Calculated properties

the gas-phase ligand exchange Co(CH2CHCH2)(CO)3 + Si2H6 → CoH(CO)3 + CH2CHCH2SiH2SiH3 / PW6B95-D3(BJ)//ωB97X-D3(BJ) (remark: not checked against measurements; DFT didn't confirm the whole path; a structure keeps a stray imaginary mode; part of the path wasn't followed, so the barrier may be higher) / transition-state enthalpy at 298 K (relative to the separated reactants, singlet path) 121.3 kJ/mol
Si(OH)3-OAs(OH)2 + OH⁻ reaction in water (Si–O cleavage, cluster model of arsenic-doped oxide), 3 extra explicit H2O, [etchant] = 1 M, associative pathway / ωB97M-V/SMD//B3LYP-D4 (remark: this method missed its lab check) / gas-phase electronic part of the Gibbs energy barrier at 25 °C 28.8 kJ/mol / continuum solvation part of the Gibbs energy barrier at 25 °C 12.0 kJ/mol / zero-point part of the Gibbs energy barrier at 25 °C -4.3 kJ/mol / thermal enthalpy part of the Gibbs energy barrier at 25 °C -3.5 kJ/mol / entropic (-TΔS) part of the Gibbs energy barrier at 25 °C 7.7 kJ/mol
clean Cu(110) surface after uptake of 16.7 F atoms/nm², removal of one surface atom as CuF(g), 0.72 nm² slab cell / RPBE//r²SCAN+rVV10 (remark: not checked against measurements; a rebuilt layer, which a real surface needn't reach; an upper bound) / removal energy (at the easiest site found, with any ligands taken from the surface) 1.97 eV
β-SiC, point defect Ta(C), defect charge +3, off-center Ta resembling an interstitial next to a vacancy, scattering by free carriers excluded, 1e20 defects per cm³, at 300 K within the RTA / PBEsol (partly with r²SCAN force constants) + T-matrix and Boltzmann transport (remark: the same calculation in r2SCAN missed its lab check on dopants that give free carriers; the defect's scattering is probably a little low; may not be converged in the phonon mesh) / phonon frequency (below which 50% of the heat is carried) 1.8 THz / phonon mean free path (below which 50% of the heat is carried) 1400 nm
rock salt Ga0.75Sc0.25N with Lu on 2.08% of the cation sites, stress-free, one quasi-random Ga35Sc12LuN48 cell / r2SCAN (remark: not checked against measurements) / lattice constant a 4.312 Å
HfO2/SiO2/Si(110), Si dangling bond (backed by three Si, a centre of the Pb family) near the interface, 0.9 Å into the silicon from its upper (110) interface with SiO2 (interface 1) / TASK (remark: one site in one model; the same calculation in HSE06 failed its lab check) / transition level above valence band of Si (+1/0) 0.13 eV
Al on Ti's site in a stack of monoclinic HfO2(001) between TiN(111) electrodes, in the electrode's outer plane at interface 1, at a site bonded to 1 Hf + 3 N + 1 O, 6.3×10¹³ per cm² / PBEsol (remark: one site in one model) / Bader charge of the Al atom 1.39 e
amorphous InGaZnO4, O atom (neighbours Ga at 1.81 Å (which has 4 O), Zn at 1.96 Å (4 O), Zn at 1.96 Å (4 O); 2.81 Å from the defect) at an O vacancy (charge 0; the missing O was bonded to 1 In, 1 Ga and 2 Zn; nearest metals In at 1.7 Å, Ga at 1.7 Å, Zn at 2.4 Å, Zn at 2.8 Å and In at 3.6 Å) / r²SCAN with half a core hole (remark: such values missed their lab check; a learned potential made the glass) / shift of the onset of the O K-edge absorption (relative to the same atom without the defect) -0.48 eV / shift of the centroid of the O K-edge absorption (relative to the same atom without the defect) 0.42 eV
O-vacancy defect in a-In-Ga-Zn-O of metal composition In:Ga:Zn = 2:1:1 (atomic), electron chemical potential at the CBM, ½O2 as the reservoir / HSE06 (remark: a learned potential made the glass; not checked against measurements; some of its traps are shallow in r2SCAN, and may ionise in a larger cell) / standard deviation over sites of the formation energy (charge 0) 0.40 eV
isolated neutral Br–Hg atom pair, lowest state found, referenced to the free atoms / scalar-relativistic ωB97M-V (remark: not checked against measurements) / interaction energy (1.4 Å apart) 40.66 eV / interaction energy (1.5 Å apart) 26.31 eV / interaction energy (1.6 Å apart) 16.79 eV / interaction energy (1.8 Å apart) 6.231 eV / interaction energy (2 Å apart) 1.633 eV / interaction energy (2.2 Å apart) -0.225 eV
pristine Mo(110), reaction Ru(tmm)(CO)3 → C7H5O3Ru* + H* (by C-H scission; Ru(tmm)(CO)3 = tricarbonyl(trimethylenemethane)ruthenium), in-plane cell area 1.12 nm² / optB88-vdW//r²SCAN+rVV10 (remark: r2SCAN+rVV10 missed its lab check on barriers; the adsorbed molecule has a nearly broken bond) / activation barrier (from the adsorbed state) 0.58 eV
amorphous HfO2 with 6.7 OH/nm², reaction HfCl4 → HfCl3* + Cl* at a full inhibitor layer of ethanethiol (bound by EtSH + OH* → C2H5S* + H2O; 3.3 per nm²), surface cell area 1.19 nm², p = 10 Pa / transition-state theory on ωB97M-V//r²SCAN+rVV10 (remark: not checked against measurements; from a constrained structure, not a true saddle; one patch of a glass that a learned potential made; the top may be a constrained point on the way into the layer; with estimated vibrations) / log10 of the rate constant of the reaction from the adsorbed state in s⁻¹ (250 °C) 1.6
NiSi (nickel silicide) (space group Pnma, orthorhombic), freestanding 0.67-nm-thick (010)-oriented thin film, 4 atomic layers thick, top surface covered by an ordered oxygen overlayer at 3.5 atoms nm⁻² / PBEsol on rescaled r²SCAN geometries (remark: not checked against measurements) / adsorption energy per O atom (against ½ O2, negative if bound, without zero-point energy) -3.62 eV
gas-phase reaction MoCl5 + cyclo[CH2SiH2CH2SiH2] → Mo(CH2SiH2CH2SiH2Cl)Cl4, second reactant: a molecular model of a carbosilane ring of two Si; surface modeled: a low-k organosilicate / ωB97M-V//ωB97X-D3(BJ) (ωB97X-V for some structures) / Eckart tunneling factor at the highest transition state (100 °C) 1 / Eckart tunneling factor at the highest transition state (200 °C) 1 / Eckart tunneling factor at the highest transition state (300 °C) 1 / Eckart tunneling factor at the highest transition state (400 °C) 1
interstitial Al in amorphous Al2SiO5, net charge +1, Fermi energy at midgap, cell average over ground-state sites / r²SCAN+rVV10 on r²SCAN geometries (remark: not checked against measurements; a learned potential made the glass) / solution energy (against bulk Al) -0.50 eV / solution energy (against a free Al atom) -4.24 eV
α-cristobalite SiO2(101) terminated by 4.9 non-geminal single silanol groups per nm², reaction O-SiMe3* + SiH2Cl2 → O-SiH2Cl* + SiMe3Cl (inhibitor's displacement; following O-H* + SiMe3(NMe2) → O-SiMe3* + HNMe2; the grafted Si is bonded to one O of the surface), in-plane supercell area 1.63 nm² / r²SCAN+rVV10 (remark: not checked against measurements) / adsorption energy before reaction (negative if bound) -0.43 eV / reaction energy (from the separated reactants to the separated products, at the best site found) -0.01 eV